First-principles data

Crystal	Space group	System	observed	Method	Remark	Result
Pb3O4	Pbam	-	-	r²SCAN	-	net magnetic moment 0.00 μB/atom
Sc2Ti2O7 (110)	Fd-3m, no. 227	-	-	band alignment in G0W0 (on r2SCAN's bands)	a learned potential puts a cut that couldn't be used 0.69 J/m² lower; the crystal distorts in a learned potential	electron affinity by G0W0 at the most stable face 1.98 eV
InS	Pnnm, no. 58	-	-	the study of doping limits (r2SCAN, against HSE06's band edges)	-	n-type doping limit below the conduction-band bottom -0.21 eV; p-type doping limit above the valence-band top 0.36 eV
CaPtF6	R-3, no. 148	gap: HSE06, wavelength: 589, thickness: 500	-	an independent-particle absorption spectrum (r2SCAN, shifted to HSE06's gap)	-	calculated height of the onset of absorption above the band gap 0.08 eV; refractive index at 589 nm 1.60; birefringence at 589 nm 0.020
Mg3V2O8	Cmce, no. 64	-	-	derived from HSE06, and from the study of self-trapping (r2SCAN, with the carrier's self-interaction removed), with any spin-orbit correction	-	calculated band gap, with any spin-orbit shift, less the depth of the self-trapped electron's level 3.23 eV
HfIrGe	Pnma, no. 62	-	-	PBEsol	-	volume 16.2 Å³/atom
Mn2Al	I4/mmm	-	-	r2SCAN+rVV10	-	density 5.68 g/cm³; energy above competing phases 38 meV/atom; cohesive energy 3.76 eV/atom; states at Fermi level 0.75 per eV per atom
Ca6ThO8	Fm-3m	-	-	HSE06	-	volume 15.5 Å³/atom
Sr3LaNb3O12	R3	-	-	r²SCAN	-	bulk modulus 128 GPa
gamma-TeO2	-	-	TeO2 (amorphous): optical gap 3.79 eV (UV optical absorption)	r²SCAN	-	calculated band gap 3.49 eV
BaMo(AsO4)2	C2/m	-	-	r2SCAN+U	-	net magnetic moment 0.00 μB/atom
Bi3ScO6	R-3	-	-	r2SCAN (on a learned potential's structures, which DFT didn't relax again where its forces were small, with any size correction from that potential's own relaxations)	-	migration barrier for interstitial Cu along the easiest path 0.687 eV